Calculated properties

* scheelite-type LiTbMo2O8 (I-4): r²SCAN (remark: without LO-TO splitting) highest-frequency Γ mode without LO–TO splitting 897 cm-1
* La3AgSnS7 (P63): r²SCAN (remark: without LO-TO splitting) highest-frequency Γ mode without LO–TO splitting 390 cm-1
* monoclinic NbSbO4 (C2/c): HSE (remark: without LO-TO splitting) highest-frequency Γ mode without LO–TO splitting 925 cm-1
* orthorhombic TaO2Cl (Cmcm): r²SCAN (remark: without LO-TO splitting) highest-frequency Γ mode without LO–TO splitting 673 cm-1
* cubic perovskite CsMgF3: r²SCAN (remark: without LO-TO splitting) highest-frequency Γ mode without LO–TO splitting 303 cm-1
* monoclinic Ga2TeSe2 (Cc): r²SCAN (remark: without LO-TO splitting) highest-frequency Γ mode without LO–TO splitting 275 cm-1
* monoclinic LiIr(SO4)2 (C2/m): GGA-PBEsol (remark: without LO-TO splitting) highest-frequency Γ mode without LO–TO splitting 1290 cm-1
* trigonal Mg2BeBr6 (P-31m): r2SCAN+rVV10 (remark: without LO-TO splitting) highest-frequency Γ mode without LO–TO splitting 339 cm-1
* monoclinic Mg(SCN)2 (C2/m): LDA (remark: without LO-TO splitting) highest-frequency Γ mode without LO–TO splitting 2038 cm-1
* rhombohedral Sr2ScAsO6 (R-3): GGA-PBEsol (remark: without LO-TO splitting) highest-frequency Γ mode without LO–TO splitting 791 cm-1
* cubic K2ZnOsO6 (Fm-3m): r²SCAN (remark: without LO-TO splitting) highest-frequency Γ mode without LO–TO splitting 845 cm-1
* orthorhombic K2Ni3Te4 (Fmmm): r2SCAN+rVV10 (remark: without LO-TO splitting) highest-frequency Γ mode without LO–TO splitting 266 cm-1
* trigonal Na2HfF6 (P321): r²SCAN (remark: without LO-TO splitting) highest-frequency Γ mode without LO–TO splitting 596 cm-1
* orthorhombic Cd(HCO2)2 (Pnnm): r²SCAN (remark: without LO-TO splitting) highest-frequency Γ mode without LO–TO splitting 3047 cm-1
* monoclinic Na3Y(BO3)2 (P21/c): r²SCAN (remark: without LO-TO splitting) highest-frequency Γ mode without LO–TO splitting 1387 cm-1
* CdTaVO6 (Cm): r2SCAN+rVV10 (remark: without LO-TO splitting) highest-frequency Γ mode without LO–TO splitting 889 cm-1
* tetragonal CsN3: r²SCAN (remark: without LO-TO splitting) highest-frequency Γ mode without LO–TO splitting 2090 cm-1; vs measured: highest zone-centre phonon = 2022 cm⁻¹ (azide antisymmetric stretch (nu3), infrared active)
* rhombohedral CuTaCl6 (R3): r²SCAN (remark: without LO-TO splitting) highest-frequency Γ mode without LO–TO splitting 364 cm-1
* tetragonal LiCuF4 (I4/mcm): r²SCAN (remark: without LO-TO splitting) highest-frequency Γ mode without LO–TO splitting 655 cm-1
* monoclinic Nb2O5 (C2): r²SCAN (remark: without LO-TO splitting) highest-frequency Γ mode without LO–TO splitting 989 cm-1; vs measured: Nb2O5 (H, P2/m): highest zone-centre phonon = 995 cm⁻¹ (298 K)
* LiCdGaF6 (P312): r²SCAN (remark: without LO-TO splitting) highest-frequency Γ mode without LO–TO splitting 559 cm-1
* tetragonal CaPbTe2 (P4/mmm): r2SCAN+rVV10 (remark: without LO-TO splitting) highest-frequency Γ mode without LO–TO splitting 156 cm-1
* orthorhombic InOI (Pmmn): r2SCAN+rVV10 (remark: without LO-TO splitting) highest-frequency Γ mode without LO–TO splitting 601 cm-1
* tetragonal NaMgSb (P4/nmm): r²SCAN (remark: without LO-TO splitting) highest-frequency Γ mode without LO–TO splitting 282 cm-1